Simulation summary

| formula | system | theory | remark | result |
|---|---|---|---|---|
| interstitial H near the interfaces of HfO2 on an interfacial SiO2 layer on Si(001) | in a-SiO2 at a distance of 1.4 Å from interface 1, where the upper Si(001) surface meets SiO2, attached to 2 Si when q = +1 and 1 Si when q = -1 | TASK | one site in one model; its rebonding leaves an atom further out short of a bond; its depth differs with its charge; the same calculation in HSE06 missed its lab check | E_t − E_v (+1/0), Si 0.19 eV |
| P on Si's site with added H near the interface of Si4O5N2 on Si(001) | 1.0 Å into the Si from interface 1 | TASK | one site in one model; one charge is only metastable; the same calculation in HSE06 missed its lab check | E_t − E_v (+2/+1), Si -0.11 eV; E_t − E_v (+2/0), Si -0.30 eV; E_t − E_v (+1/0), Si -0.50 eV |
| H interstitial near the Si(111) interface with Si3N4 | 2.4 Å deep in the Si from interface 1, bonds to 1 Si at charge +1 vs. 1 Si at charge -1 | r2SCAN | one site in one model; one charge is only metastable; the same calculation in HSE06 missed its lab check | E_t − E_v (+1/0), Si 1.27 eV; E_t − E_v (+1/-1), Si 1.00 eV |
| interstitial H defect in the near-interface region of model 3 of the SiO2/Si(001) stack | host a-SiO2, depth from interface 1: 1.3 Å, bonded neighbors: 1 Si at q = +1, 1 Si at q = -1 | TASK | one site in one model; one charge is only metastable; its rebonding leaves an atom further out short of a bond; the H stays a proton, with its electrons on the stack's own atoms; the same calculation in HSE06 missed its lab check | E_t − E_v (+1/0), Si 1.35 eV |